First-principles data

| formula | symmetry | system | theory | remark | result |
|---|---|---|---|---|---|
| Sb$_2$Se$_2$Te | R3m, rhombohedral | -3% [0001] uniaxial strain, lateral dimensions fixed | LDA | - | ΔE vs. the undeformed cell 5.001 meV atom⁻¹; uniaxial stress (+ tensile, − compressive) -2.100 GPa |
| AgZn$_2$GaSe$_4$ | I$\bar{4}$2m, tetragonal | uniaxial strain ∥ [110]: -2.4% | r²SCAN+D4 | - | ΔE vs. the undeformed cell 2.915 meV atom⁻¹; uniaxial stress (+ tensile, − compressive) -1.654 GPa |
| WRh | Pmma, orthorhombic | under biaxial strain of -1.2% in the (010) plane | r²SCAN | doubtful | ΔE vs. the undeformed cell 9.074 meV atom⁻¹ |
| spinel CdIn2O4 | Fd-3m | -2% biaxial strain in the (110) plane | PBEsol | - | ΔE vs. the undeformed cell 7.266 meV atom⁻¹; avg. in-plane stress (+ = tension) -4.174 GPa |
| hexagonal InGaO3 | P63/mmc | +0.75% shear strain between [0001] and [11-20] | r²SCAN | - | ΔE vs. the undeformed cell 0.205 meV atom⁻¹; stress in shear 0.763 GPa |
| B19 VPt | - | uniaxial strain ∥ [010]: -0.8% | MACE-MPA-0 (machine-learned potential) | - | ΔE vs. the undeformed cell 1.068 meV atom⁻¹; uniaxial stress (+ tensile, − compressive) -3.029 GPa |
| cubic SnO$_2$ | Pa$\bar{3}$, cubic | uniaxial strain ∥ [111]: -0.5% | PBEsol | - | ΔE vs. the undeformed cell 0.246 meV atom⁻¹; uniaxial stress (+ tensile, − compressive) -1.400 GPa |
| Ca$_4$AsSeSCl | I$\bar{4}$m2, tetragonal | +1% [100] uniaxial strain, lateral dimensions fixed | PBEsol | - | ΔE vs. the undeformed cell 0.863 meV atom⁻¹; uniaxial stress (+ tensile, − compressive) 1.112 GPa |
| Cs$_2$BaCd$_2$Se$_4$ | C2/m, monoclinic | uniaxial strain ∥ [100]: +1.2% | PET-OMAD-S (machine-learned potential) | - | ΔE vs. the undeformed cell 0.585 meV atom⁻¹; uniaxial stress (+ tensile, − compressive) 0.460 GPa |
| MgCd$_5$Te$_6$ | C222, orthorhombic | +1.5% [010]/[001] shear strain | AM05 | - | ΔE vs. the undeformed cell 0.438 meV atom⁻¹; stress in shear 0.274 GPa |
| ordered BaS$_{0.2}$Se$_{0.8}$ | Immm, orthorhombic | uniaxial strain ∥ [010]: +0.8% | r²SCAN | - | ΔE vs. the undeformed cell 0.593 meV atom⁻¹; uniaxial stress (+ tensile, − compressive) 0.649 GPa |
| YLi2RbCl6 | R-3 | +3.6% [0001]/[1-100] shear strain | PBEsol | - | ΔE vs. the undeformed cell 0.624 meV atom⁻¹; stress in shear 0.196 GPa |
| TiZnBi | I4/mmm | +1.8% shear strain between [110] and [001] | PET-OMat-S (machine-learned potential) | - | ΔE vs. the undeformed cell 0.475 meV atom⁻¹; stress in shear 0.484 GPa |
| CsRb$_2$KS$_2$ | P$\bar{4}$m2, tetragonal | uniaxial strain ∥ [100]: +3.6% | rev-vdW-DF2 | - | ΔE vs. the undeformed cell 2.459 meV atom⁻¹; uniaxial stress (+ tensile, − compressive) 0.593 GPa |
| Li$_2$Nb$_2$Se$_3$S | P3m1, trigonal | uniaxial strain ∥ [11$\bar{2}$0]: -1.5% | PET-OMAD-S+D3(BJ) (machine-learned potential) | - | ΔE vs. the undeformed cell 1.629 meV atom⁻¹; uniaxial stress (+ tensile, − compressive) -2.159 GPa |
| Pb$_6$CdSe$_7$ | I4/mmm, tetragonal | under biaxial strain of -1% in the (110) plane | MACE-MPA-0 (machine-learned potential) | - | ΔE vs. the undeformed cell 2.023 meV atom⁻¹; avg. in-plane stress (+ = tension) -1.136 GPa |